{"formula": "SnGe4Se4Te(11-20) slab", "sg": "R3m", "case": "4.0 Å thick film", "xc": "HSE06", "mean nearest-neighbour distance [Å]": 2.600, "film thickness (nucleus to nucleus) [Å]": 2.155, "minimum interatomic distance [Å]": 2.519}
{"formula": "K2NbCl2Br4(001) slab", "sg": "C2/m", "case": "5.9 Å thick film", "xc": "r2SCAN", "mean nearest-neighbour distance [Å]": 2.673, "film thickness (nucleus to nucleus) [Å]": 3.036, "minimum interatomic distance [Å]": 2.393}
{"formula": "ordered ZnSe0.5Te0.5(010) slab", "sg": "Cm", "case": "4.1 Å thick film", "xc": "HSE06", "mean nearest-neighbour distance [Å]": 2.440, "film thickness (nucleus to nucleus) [Å]": 2.905, "minimum interatomic distance [Å]": 2.383}
{"formula": "NbIr8", "sg": "I4/mmm", "case": "(100) surface, 8.2 Å film", "xc": "r2SCAN", "mean nearest-neighbour distance [Å]": 2.619, "film thickness (nucleus to nucleus) [Å]": 6.649, "minimum interatomic distance [Å]": 2.582}
{"formula": "BaAg2SiS2Te2(100) slab", "sg": "C2", "case": "10.7 Å thick film", "xc": "r2SCAN", "mean nearest-neighbour distance [Å]": 2.495, "film thickness (nucleus to nucleus) [Å]": 10.71, "minimum interatomic distance [Å]": 2.111}
{"formula": "Zr-Pt-Ga compound ZrPtGa2", "sg": "Pnma", "case": "(001) face, 19.7 Å thick film", "xc": "r2SCAN", "mean nearest-neighbour distance [Å]": 2.619, "film thickness (nucleus to nucleus) [Å]": 18.66, "minimum interatomic distance [Å]": 2.527}
{"formula": "CdZn4SeTe4(100) slab", "sg": "Imm2", "case": "6.4 Å thick film", "xc": "HSE06", "mean nearest-neighbour distance [Å]": 2.561, "film thickness (nucleus to nucleus) [Å]": 4.669, "minimum interatomic distance [Å]": 2.397}
{"formula": "Ca2GaGeAs(010) slab", "sg": "P21/m", "case": "4.1 Å thick film", "xc": "r2SCAN", "mean nearest-neighbour distance [Å]": 2.619, "film thickness (nucleus to nucleus) [Å]": 2.941, "minimum interatomic distance [Å]": 2.396}
{"formula": "Sc-Rh-Ni-Sn compound Sc3RhNi2Sn3", "case": "slab model of the (10-10) surface, ~13 Å thick, indexed on the ordered crystal's axes, outermost Sc replaced by Ti", "xc": "PBEsol", "mean nearest-neighbour distance [Å]": 2.631, "thickness between the outermost atoms [Å]": 10.55, "minimum distance d_min from a substitution site to any atom in the rest of the slab [Å]": 2.603}
{"formula": "Ta-W-Mn compound Ta2WMn", "sg": "P4/mmm", "case": "(110) face, 8.8 Å thick film", "xc": "PBEsol", "mean nearest-neighbour distance [Å]": 2.600, "film thickness (nucleus to nucleus) [Å]": 6.601, "minimum interatomic distance [Å]": 2.490}
{"formula": "strontium calcium germanide SrCaGe", "sg": "P-62m", "case": "(10-10) face, 6.9 Å thick film", "xc": "r2SCAN", "mean nearest-neighbour distance [Å]": 3.020, "film thickness (nucleus to nucleus) [Å]": 6.464, "minimum interatomic distance [Å]": 2.929}
{"formula": "cesium lanthanum telluride CsLaTe2", "sg": "R-3m", "case": "(11-20) face, 11.7 Å thick film", "xc": "HSE06", "mean nearest-neighbour distance [Å]": 3.318, "film thickness (nucleus to nucleus) [Å]": 10.12, "minimum interatomic distance [Å]": 3.081}